Calculated properties

crystal, case, functional, C 2p share of the orbital emptied by vertical ionization [%], Ti 3d share of the orbital emptied by vertical ionization [%], Cl 3p share of the orbital emptied by vertical ionization [%], H 1s share of the orbital emptied by vertical ionization [%], root-mean-square radius of the orbital emptied by vertical ionization [Å]
gaseous TiCl3(dmp), name: trichloro(3-dimethylaminopropyl)titanium, ωB97M-V//ωB97X-D3(BJ), 55, 23, 8, 6, 1.7